DFT results

In4LaRh2Y (Amm2) by r2SCAN → plasma frequency ωp 3.66 eV, Fermi-surface rms average of vF 5.13 ×10⁵ m/s, ρλ 19.6 ×10⁻¹⁶ Ω m², min. plasma freq. 3.48 eV, maximum plasma energy ħω_p 3.88 eV, resistivity–mean free path product along the best axis 18.1 ×10⁻¹⁶ Ω m²
P4W (C2/c) by r2SCAN → density of states at the Fermi energy including spin-orbit interaction 0.08 per eV per atom, E_coh (SOC) 4.51 eV atom⁻¹
Cl9Mn2RbTl3 (P-3m1) by r2SCAN+U+rVV10 → average QTAIM atomic volume of Rb 27.5 Å3, average QTAIM atomic volume of Tl 31.5 Å3, average QTAIM atomic volume of Mn 10.2 Å3, average QTAIM atomic volume of Cl 28.8 Å3
BiO6SbZr (P-31c) by r2SCAN → average QTAIM atomic volume of Bi 18.3 Å3, average QTAIM atomic volume of Zr 10.2 Å3, average QTAIM atomic volume of Sb 9.0 Å3, average QTAIM atomic volume of O 14.7 Å3
In3Ti4 (P63/m) by r2SCAN → E_f -0.16 eV atom⁻¹
Ba2Ce3Se8 (C2/m) by r2SCAN+rVV10 → m* of holes at 13° from the a-axis 1.8 m_e, effective mass of holes in the b direction 1.9 m_e, effective mass of holes at 13° to the ab-plane normal 5.5 m_e
Ba2N8Np3Sr (R3m) by r2SCAN → average QTAIM atomic volume of Ba 28.4 Å3, average QTAIM atomic volume of Sr 22.4 Å3, average QTAIM atomic volume of Np 16.0 Å3, average QTAIM atomic volume of N 17.2 Å3
C12H16K2MgN12O16 (C2/m) by r2SCAN+rVV10 → Vzz(K) -1.33 ×10²¹ V/m², (Vxx − Vyy)/Vzz at the K site 0.46, absolute value of the nuclear quadrupole coupling constant of potassium 1.93 MHz, highest nuclear quadrupole resonance frequency of potassium 1.00 MHz, Vzz(Mg) -0.64 ×10²¹ V/m², (Vxx − Vyy)/Vzz at the Mg site 0.35